crystal	symmetry	system	functional	remark	result
B₂NSb	P6̄m2, hexagonal	-	rev-vdW-DF2	-	wavenumber of the lowest-lying optical phonon at the Brillouin zone centre (negative if imaginary) -326.8 cm^-1
HfSSe	P3m1, trigonal	strained +6.75% in shear between [11̄00] and [0001]	rev-vdW-DF2	-	wavenumber of the lowest-lying optical phonon at the Brillouin zone centre (negative if imaginary) 97.24 cm^-1
ZnSn₃O₄	I4mm, tetragonal	+2% uniaxial strain parallel to [001]	PBE+D3(BJ)	-	wavenumber of the lowest-lying optical phonon at the Brillouin zone centre (negative if imaginary) 80.81 cm^-1; relative permittivity ε_r (electronic contribution, averaged over directions) 7.216; polarization-averaged long-wavelength refractive index 2.686
InGaPAs	P3m1, trigonal	(0001)-plane biaxial strain: -1.6%	MACE-MPA-0 (machine-learned potential)	-	wavenumber of the lowest-lying optical phonon at the Brillouin zone centre (negative if imaginary) 58.40 cm^-1
GaSc₃O₆	R3, rhombohedral	-	DFT-PBEsol	-	wavenumber of the lowest-lying optical phonon at the Brillouin zone centre (negative if imaginary) 182.7 cm^-1; relative permittivity ε_r (electronic contribution, averaged over directions) 4.752; polarization-averaged long-wavelength refractive index 2.180; optical anisotropy Δn (n_e − n_o) -0.076
MoSeTe	P6̄m2, hexagonal	-	PET-OMat-S+D3(BJ) (machine-learned potential)	-	wavenumber of the lowest-lying optical phonon at the Brillouin zone centre (negative if imaginary) 27.82 cm^-1
L10 CoNi	-	-	SevenNet-0 (machine-learned potential)	-	wavenumber of the lowest-lying optical phonon at the Brillouin zone centre (negative if imaginary) 177.5 cm^-1
Pb₂ZrSnS₆	Cm, monoclinic	-	MACE-MPA-0 (machine-learned potential)	doubtful: it relaxed to a cell whose proportions differ from the given one's by over 8%	wavenumber of the lowest-lying optical phonon at the Brillouin zone centre (negative if imaginary) 29.54 cm^-1